{"compound": "(310) WTa₂Dy₂CaN₆ surface", "space_group": "Cmcm, #63", "method": "r²SCAN", "surface energy [J/m²]": 2.07}